Al3PAsSb [Cm, no. 8] by DFT-LDA (remark: doubtful: it includes the strain energy of another functional's geometry) -> formation energy -0.38 eV per atom
BeCd2ZnSe4 [R3m, no. 160] by r2SCAN meta-GGA (remark: doubtful) -> lattice thermal conductivity along the c axis at 300 K 1.958 W/(m K)
V3Mo2 [R-3m, no. 166] by TM -> density of states within about 0.2 eV of the Fermi level 0.931 states/eV per atom
CMo2 [P-3m1] by HSEsol -> density of states within about 0.4 eV of the Fermi level 0.395 states/eV per atom, highest zone-centre vibration of the computed cell 688.9 cm⁻¹